Simulation summary

an O vacancy near the interface of amorphous SiO2 on amorphous InGaZnO4 (model 2), 2.1 Å into the amorphous InGaZnO4 from interface 2, total charge +2, reaction: H in the O vacancy + H on a nearby anion → the vacancy + H2 by r2SCAN + harmonic transition-state theory (remark: one path at one site in one model; only H's modes are counted; no tunnelling; not checked against measurements) → factor by which the forward reaction is faster with hydrogen than with deuterium at 125 °C 2.3, factor by which the forward reaction is faster with hydrogen than with deuterium at 400 °C 1.8